BaAl2Te4 in Cccm / r²SCAN + spin-orbit coupling / hole-band spin splitting 0.00 meV / valence-band linear Rashba/Dresselhaus spin-splitting coefficient 0.00 eV Å / conduction-band spin splitting Δc 0.00 meV / coefficient α of the linear-in-k spin splitting in the conduction band 0.00 eV Å
Ac2 Li1 O6 Tc1 in P21/c, no. 14 / DFT (r2SCAN) / net magnetization 0.00 μB/atom
Co1 Ni1 Pd2 in P4/mmm, no. 123 / DFT (r2SCAN) / cobalt 3d occupation number per atom 7.6 / EF-referenced center of mass of the occupied Co 3d partial DOS -2.68 eV / nickel 3d occupation number per atom 8.8 / EF-referenced center of mass of the occupied Ni 3d partial DOS -1.89 eV / palladium 4d occupation number per atom 9.3 / EF-referenced center of mass of the occupied Pd 4d partial DOS -3.39 eV
La1 N4 Y3 in P2/c, no. 13 / DFT (r2SCAN) / elastic modulus c11 305 GPa / elastic modulus c12 88.3 GPa / elastic modulus c13 84.4 GPa / elastic modulus c22 298 GPa / elastic modulus c23 82.9 GPa / elastic modulus c33 299 GPa